Calculated properties

Task: estimate the rev-vdW-DF2 result for a MoS2/WS2/MoS2 van der Waals heterostructure with the bottom-to-top stacking sequence AbA/BcB/CbC (registry given bottom first, anions in caps, strained to a shared lattice constant a) (remark: not checked against measurements).
Answer: vdW gap d_vdW between layers 1 and 2 from the bottom (atomic plane to atomic plane) 3.038 Å and vdW gap d_vdW between layers 2 and 3 from the bottom (atomic plane to atomic plane) 3.051 Å

Task: estimate the r²SCAN+rVV10//rev-vdW-DF2 result for the elementary step Al(CH3)3I(ads) + Cu(ads) → Al(CH3)2I(ads) + Cu(CH3)(ads) on θ-CuAl2(001) with Al termination (remark: the same calculation in rev-vdW-DF2 missed its lab check; the surface itself rearranges; only an estimate, as no saddle converged).
Answer: transition-state energy relative to the separately adsorbed reactants 0.98 eV

Task: estimate the transition-state theory on RPBE//r²SCAN+rVV10 result for the reaction Al(CH3)3(g) + H* → Al(CH3)2* + CH4(g) (exchange with a surface group; the molecule's C atom bonds to the surface group's H atom, and the rest of the molecule stays on the surface) at a surface Al atom on H-terminated AlN(0001) (3/4 ML H, 1.00 nm² supercell) (remark: not checked against measurements; other bonds change too).
Answer: log10(rate/s⁻¹) per free site from the gas at 1 Torr, 1100 °C -5.1, log10(rate/s⁻¹) per free site from the gas at 1 Torr, 1350 °C -4.3 and log10(rate/s⁻¹) per free site from the gas at 1 Torr, 1600 °C -3.8

Q: What does harmonic transition-state theory on RPBE//rev-vdW-DF2 give for the reaction Rh(cyclo[CCHCHCHCH])(C2H4)2* → Rh(C2H4)2* + cyclo[CCHCHCHCH]* on Rh(111) (remark: the saddle has no imaginary mode on a rigid slab)?
A: The log10 of the forward rate coefficient in s⁻¹ at 200 °C is 8.7, the log10 of the forward rate coefficient in s⁻¹ at 300 °C is 9.5, the log10 of the forward rate coefficient in s⁻¹ at 400 °C is 10.0 and the base-10 logarithm of the per-site reverse rate constant in s⁻¹ at 300 °C and unit coverages is 11.9.

Q: What does rev-vdW-DF2 give for CH3 adsorbed on the clean Ir(111) surface (associative (non-dissociative) adsorption at 0.98 nm⁻²) (remark: the same calculation in r2SCAN+rVV10 missed its lab check)?
A: The adsorption energy (negative if bound) is -2.15 eV.

Task: estimate the DFT-r2SCAN result for cubic zinc-blende AlN with Zr substituted on 12.5% of the cation sites and 4.17% of the cation sites left vacant for charge compensation (zero pressure, one Al40Zr6N48 SQS) (remark: not checked against measurements).
Answer: a-axis lattice parameter 4.440 Å

Q: What does transition-state theory on rev-vdW-DF2//r²SCAN+rVV10 give for the reaction Ge2H6 → GeH3* + GeH3* (opening one of the surface's Si-O bonds) on amorphous SiO2 dried to 1.4 free OH per nm², with strained Si atoms exposed (lateral cell area 1.45 nm², under 10 Pa of gas) (remark: this method missed its lab check on sticking probabilities; one patch of a glass that a learned potential made; the slab has a lower form; with estimated vibrations)?
A: The log10 of the rate constant from the adsorbed state in s⁻¹ at 250 °C is -0.4.

Q: What does DFT-r2SCAN give for an In atom (neighbours O at 2.07, 2.09, 2.12, 2.17 and 2.28 Å; nearest metal Zn at 3.08 Å; 7.76 Å from the defect) at an O vacancy (charge +1; the missing O was bonded to 2 In, 1 Ga and 1 Zn; nearest metals Ga at 1.9 Å, Zn at 2.4 Å, In at 2.7 Å, In at 2.8 Å and Zn at 3.4 Å) in reduced-density amorphous InGaZnO4 (ρ = 4.75 g cm⁻³) (remark: not checked against measurements; a learned potential made the glass; this method's Ga and In couplings were 30 to 70% too small in two measured radicals; the isotropic part lacks core polarization; this form is never the stable one in HSE06)?
A: The ¹¹⁵In Fermi contact hyperfine coupling is 71.8 MHz, the principal value of A(¹¹⁵In) with the smallest magnitude is 71.1 MHz, the principal value of A(¹¹⁵In) with the second-largest magnitude is 71.2 MHz and the ¹¹⁵In hyperfine coupling tensor principal component (largest in magnitude) is 73.1 MHz.